Simulation summary

| compound | case | theory | remark | O 1s BE shift (initial state only) vs. mean O BE of the defect-free film [eV] | defect-induced initial-state shift in the O 1s binding energy of the same atom [eV] |
|---|---|---|---|---|---|
| amorphous InGaZnO4 (cooled at 270 K/ps) | O atom (bonded to 2 In and 1 Ga; 3.62 Å from the defect) at an O vacancy (charge 0; the missing O was bonded to 2 In and 1 Ga; nearest metals In at 1.7 Å, In at 2.1 Å, Ga at 2.4 Å, Ga at 3.1 Å and Ga at 3.4 Å) | r2SCAN | not checked against measurements; a learned potential made the glass; the structure isn't a minimum in HSE06; with the core hole its sign may differ | 0.09 | -0.39 |